| compound | symmetry | system | theory | remark | result |
|---|---|---|---|---|---|
| B3 aluminium phosphide | - | substitutional Mo on the Al site | r²SCAN with HSE06 band edges | less sure for a partly filled d or f shell; a charge may not be stable | acceptor level (1-/0) above Ev 2.18 eV; acceptor level (1-/0) below Ec 0.10 eV |
| CuAu-ordered GaAlAs2 | - | substitutional Pt on the Ga site, ordered alloy | DD-RSH-CAM | spin-orbit coupling matters here, and is left out; less sure for a partly filled d or f shell; a charge may not be stable | double donor level (1+/2+) above Ev 0.01 eV; double donor level (1+/2+) below Ec 2.02 eV |
| monoclinic YAl3N4 | Cm, no. 8 | substitutional Co on the Y site, ordered alloy | DFT-HSE06 | less sure for a partly filled d or f shell; a charge may not be stable; the carriers may be the host's own; the host's gap may be too narrow; this method missed its lab check | transition level (1+/3+) above Ev 0.28 eV; transition level (1+/3+) below Ec 3.46 eV |
| orthorhombic hafnium dioxide | Pca21, no. 29 | substitutional W on the Hf site, lowest-energy configuration for each charge state | DFT-r2SCAN | not checked against measurements | double donor level (1+/2+) above Ev 2.39 eV; linear pressure coefficient of ε(+2/+1) − E_VBM -2 meV/GPa; ∂(E_CBM − ε(+2/+1))/∂P 13 meV/GPa |